Computed values

r²SCAN-D4//ωB97X-D3(BJ) gives the dissociative (e,2e) reaction of gas-phase SiH2(OSiH3) leading to neutral SiH(OSiH3) and the H⁺ ion (remark: not checked against measurements) a thermochemical threshold energy at 0 K of 16.29 eV.
optB88-vdW//rev-vdW-DF2 predicts that Ru(EtCp)2 adsorbed on Al-terminated RuAl(100) (remark: the same calculation in rev-vdW-DF2 missed its lab check) has an adsorption energy (negative if bound) of -0.88 eV and a formation energy (against Ru(s), CH4(g) and H2(g)) of 13.23 eV.
B2GP-PLYP-D3(BJ)//ωB97X-D3(BJ) gives the gas-phase EI fragmentation IF2 + e⁻ → [IF]⁺ + F + 2e⁻ (remark: not checked against measurements) a thermochemical threshold energy at 0 K of 12.43 eV.
B2GP-PLYP-D3(BJ)//ωB97X-D3(BJ) gives the gas-phase dissociative ionization e⁻ + Ni(NMe2) → Ni⁺ + NMe2 + 2 e⁻ (remark: not checked against measurements; the double hybrid and the other functionals disagree; spin-contaminated; an electronic state is unsure) a thermochemical threshold energy at 0 K of 8.97 eV.
r²SCAN+rVV10 gives iPrOH adsorbed on bare monoclinic ZrO2(-111) (coverage 0.75 per nm², intact) a net Bader charge on the adsorbate of 0.00 e and a vacuum level shift on adsorption of -0.49 eV.
r²SCAN on HSE06 geometries gives a vacancy of N in h-BN (P63/mmc) (at the measured lattice, charge 0, spin 1/2, about Cs symmetry, nucleus: B with 2 N at 1.44 Å, with the most spin) a quadrupole coupling eQVzz/h of ¹¹B of 3.25 MHz and a net spin on the atom (in its Voronoi cell) of 0.380 electrons.
ωB97M-V//ωB97X-D3(BJ) gives dissociative electron capture by gaseous FeF3 to give FeF2⁻ and atomic fluorine (remark: not checked against measurements; unsure, as CCSD(T) disagrees) a thermochemical threshold energy at 0 K of 1.87 eV.
RPBE//r²SCAN+rVV10 predicts that the reaction MoF6 → MoF5* + F* on bare cobalt(0001) (0.84 nm² cell) (remark: r2SCAN+rVV10 missed its lab check on barriers) has an activation barrier (from the adsorbed state) of 1.06 eV and a transition-state energy (relative to the separated reactants) of 0.77 eV.
harmonic transition-state theory on optB88-vdW//rev-vdW-DF2 predicts that BH3(a) → BH2(a) + H(a) on the Ir(111) facet (remark: the same calculation in rev-vdW-DF2 missed its lab check on barriers; the saddle is mainly another motion than the bond's breaking; further bonds break past the saddle) has a log10 of the forward rate constant in s⁻¹ (200 °C) of 13.0, a log10 of the forward rate constant in s⁻¹ (300 °C) of 13.1, a log10 of the forward rate constant in s⁻¹ (400 °C) of 13.1, a log10 of the backward rate constant in s⁻¹ (300 °C, per site at unit coverages) of 12.5 and a log10 of the reaction probability per collision from the gas (300 °C) of 0.0.
optB88-vdW//rev-vdW-DF2 predicts that the conversion of adsorbed CH2CHCH and adsorbed oxygen into adsorbed CHCHCH and adsorbed OH on Ni(111) (remark: not checked against measurements) has a reaction energy (each species adsorbed separately) of 0.08 eV.
r²SCAN predicts that a Ga atom (bonded to 4 O; 3.61 Å from the defect) at an O vacancy (charge 0; the missing O was bonded to 2 In and 1 Zn; nearest metals In at 1.8 Å, Zn at 2.1 Å, In at 2.5 Å, Ga at 3.1 Å and Ga at 3.6 Å) in reduced-density amorphous InGaZnO4 (ρ = 5.24 g cm⁻³) (remark: such values missed their lab check; a learned potential made the glass) has a quadrupole coupling C_Q of ⁷¹Ga of 18.3 MHz and a field-gradient asymmetry η of 0.79.
DD-r²SCAN + one-dimensional multiphonon theory with HSE06 coupling predicts that the point defect Mn_Ga in GaN (net spin 3 μB at charge +1 and 4 μB at charge 0) (remark: from an extrapolated curve; such values missed their lab check badly, and real capture can be far faster) has a direct multiphonon capture cross-section at 300 K (hole capture at charge 0) of 3.4e-15 cm².